1. UCuC2 (P4/nmm, no. 129): HSE06 computed band-gap energy 0.00 eV
2. La2AgCu(100) surface (Pmn2_1, no. 31), 7.0 Å slab: HSE06 computed band-gap energy 0.00 eV
3. FeRhCo2(100) surface (I-4m2, no. 119), 3.6 Å slab: r²SCAN computed band-gap energy 0.00 eV
4. KAt(110) surface (Fm-3m, no. 225), 12.7 Å slab: HSE06 computed band-gap energy 3.58 eV